First-principles data

r2SCAN on HSE06 geometries gives C on O's site next to Si on Al's site in α-Al2O3 (R-3c) (charge +2, spin 1/2, about C1 symmetry, nucleus: C with 1 O at 1.53 Å, 1 Si at 1.87 Å and 2 Al at 2.07 to 2.09 Å, part of the defect and with the most spin) (remark: in a test radical the isotropic part was over 25% off the all-electron value) an isotropic ¹³C hyperfine coupling a of 134 MHz and an axial ¹³C hyperfine coupling b (A∥ = a + 2b) of 73.5 MHz.